Simulation summary

Hf-Ta-Al compound Hf2Ta2Al3 (space group P6/mmm, no. 191) | r2SCAN meta-GGA | shear modulus: 104 GPa | Young's modulus: 253 GPa
bismuth tantalum oxide (BiTa3O9) (space group P21/m, no. 11) | r2SCAN+rVV10 | shear modulus: 85 GPa | Young's modulus: 211 GPa
Mg-Zr-Ga compound MgZrGa2 (space group P4/mmm, no. 123) | r2SCAN meta-GGA | shear modulus: 66 GPa | Young's modulus: 160 GPa
cubic strontium germanate | r2SCAN meta-GGA | shear modulus: 136 GPa | Young's modulus: 331 GPa
strontium peroxide (SrO2) (space group I4/mmm, no. 139) | r2SCAN meta-GGA | shear modulus: 49 GPa | Young's modulus: 124 GPa
palladium silver arsenide (Pd7AgAs2) (space group I4/mmm, no. 139) | r2SCAN meta-GGA | shear modulus: 39 GPa | Young's modulus: 107 GPa
Ruddlesden-Popper strontium orthotitanate (space group I4/mmm, no. 139) | r2SCAN+U+rVV10 | shear modulus: 84 GPa | Young's modulus: 212 GPa
Cs-Hg-Tl compound CsHgTl3 (space group I4mm, no. 107) | r2SCAN meta-GGA | shear modulus: 7 GPa | Young's modulus: 19 GPa
yttrium thorium nitride (Y4ThN4) (space group I4/m, no. 87) | r2SCAN meta-GGA | shear modulus: 81 GPa | Young's modulus: 201 GPa
Ta-Au compound TaAu (space group P4/mmm, no. 123) | r2SCAN meta-GGA | shear modulus: 83 GPa | Young's modulus: 221 GPa
ScZr2N3 (space group Immm) | r2SCAN meta-GGA | shear modulus: 173 GPa | Young's modulus: 420 GPa
Ta-Ni-Ga compound Ta4NiGa (space group P4/mcc, no. 124) | r2SCAN meta-GGA | shear modulus: 133 GPa | Young's modulus: 330 GPa